Within RPA@r2SCAN, CaMgC<sub>4</sub> (No. 65) is found to have a formation energy of 0.02 eV/atom.

Within r2SCAN+SOC, Na2Al2Po3Te (Fmm2) is found to have a formation energy of -0.57 eV/atom.

AgSn<sub>2</sub>Sb (No. 160) was studied in GGA-PBEsol, where its lowest optical phonon at the zone centre (negative if imaginary) equals 74.57 cm⁻¹.

FeNi<sub>5</sub> (No. 187) was studied in OFR2, where its magnetic moment equals 0.98 μB/atom.

Within r2SCAN+D3(BJ)-ATM, KNaSbH (No. 156) (remark: without LO-TO splitting) is found to have a highest zone-center phonon of 1700 cm-1.

Within GGA-PBEsol, NbRhCu (No. 107) is found to have a lowest optical phonon at the zone centre (negative if imaginary) of 132.8 cm⁻¹.

Within TASK, ordered Mg<sub>0.75</sub>Hg<sub>0.25</sub>Se (No. 215) is found to have an electron effective mass of 0.23 m_e.

Within BEEF-vdW, ordered Sr<sub>0.25</sub>Ca<sub>0.75</sub>S (No. 65) is found to have a volume of 24.9 Å³/atom.